Calculated properties

2H-WSSe, under biaxial strain of +2% in the (0001) plane
functional: GFN1-xTB (tight binding)
remark: doubtful: it relaxed to a cell whose proportions differ from the given one's by over 8%
atomic volume: 18.4 Å3/atom